DFT results

Task: estimate the SevenNet-l3i5 (machine-learned potential) result for Ba₂SrCl₆ (P6̄2m).
Answer: volume 28.8 Å³ per atom

Q: What does PET-OMat-S (machine-learned potential) give for RuPd₃Ir₂Si₃ (Cm)?
A: The highest zone-centre vibration of the computed cell is 399.6 cm⁻¹ and the energy relative to the Amm2 order is 2.444 meV/atom.

Task: estimate the DFT-HSE06 result for Cs₂NiBrCl₅ (I4mm) (under biaxial strain of +2.4% in the (001) plane).
Answer: lattice constant a 7.644 Å, lattice constant c 10.05 Å, density 3.291 g/cm³, mean distance to the nearest neighbour 2.573 Å, shortest distance from Br to its first shell of neighbours 2.379 Å and longest distance from Br to its first shell of neighbours 2.379 Å

Task: estimate the DFT-r2SCAN result for Zr6GaP2 (P-62m) (+3% biaxial strain in the (0001) plane, other dimensions held).
Answer: mean distance to the nearest neighbour 2.817 Å, shortest distance from Ga to its first shell of neighbours 2.717 Å and longest distance from Ga to its first shell of neighbours 3.090 Å

Task: estimate the DFT-r2SCAN result for Ta₅Mn₄Ni (P4/mmm) (under 12 GPa).
Answer: lattice constant a 3.009 Å, lattice constant c 14.99 Å, density 14.47 g/cm³, mean distance to the nearest neighbour 2.597 Å, shortest distance from Ta to its first shell of neighbours 2.586 Å and longest distance from Ta to its first shell of neighbours 2.613 Å

Task: estimate the PET-OMat-S (machine-learned potential) result for W₅Mo₇ (P2/m).
Answer: bulk modulus 267 GPa

Task: estimate the DFT-r2SCAN result for CoAuSn₂ (P3̄m1).
Answer: volume 19.3 Å³ per atom

Q: What does MACE-MPA-0 (machine-learned potential) give for TiAu₂ (I4/mmm) (shear strain of +2.4% between the [100] and [001] directions)?
A: The energy relative to the unstrained cell is 2.235 meV/atom and the shear stress is 1.734 GPa.

Task: estimate the r2SCAN0 result for Br (bromine) (Fmmm).
Answer: calculated smallest direct gap 2.697 eV

Task: estimate the PET-OMat-S (machine-learned potential) result for CsZn₄Bi₃ (P4/mmm).
Answer: elastic constant C44 5.40 GPa, Poisson's ratio (Hill average) 0.359, longitudinal speed of sound in a polycrystal 1.952 km/s, transverse speed of sound in a polycrystal 0.915 km/s and elastic Debye temperature 96.83 K

Q: What does MACE-MPA-0 (machine-learned potential) give for Cr₅Au₃ (P4/mmm)?
A: The shear modulus (Hill average) is 46.61 GPa, the Young's modulus (Hill average) is 123.0 GPa, the elastic constant C11 is 151.9 GPa, the elastic constant C12 is 104.6 GPa, the elastic constant C13 is 99.21 GPa and the elastic constant C33 is 121.9 GPa.

Q: What does sX-LDA give for PbHfS₃ (R3m)?
A: The calculated band gap is 1.01 eV.

Q: What does LDA+SOC give for Pd₂AgCu₂In (P6̄m2) (under 16 GPa)?
A: The density of states within about 0.2 eV of the Fermi level is 0.348 states/eV per atom.

Q: What does DFT-HSE06 give for Rb₂GeBr₂I₂ (I4/mmm) (under biaxial strain of -2% in the (001) plane)?
A: The volume is 39.3 Å³ per atom.

Task: estimate the DFT-r2SCAN result for Ga₂YB₂N₅ (R3m).
Answer: electron effective mass 0.36 electron masses

Q: What does r2SCAN+D3(BJ) give for C₂₆H₁₂Br₄GaS₁₄ (P2₁/m) (under biaxial strain of -0.8% in the (001) plane)?
A: The density of states within about 0.4 eV of the Fermi level is 0.052 states/eV per atom.